Si (silicon), B_Si-Au_Si, charge +1, spin 1/2, about C3v symmetry, nucleus: Si with 4 Si at 2.35 to 2.38 Å, 7.92 Å from the atom with the most spin, mean of 3 alike by r2SCAN on HSE06 geometries (remark: sensitive to the k-mesh) -> net unpaired spin inside the atomic Voronoi polyhedron 0.009 electrons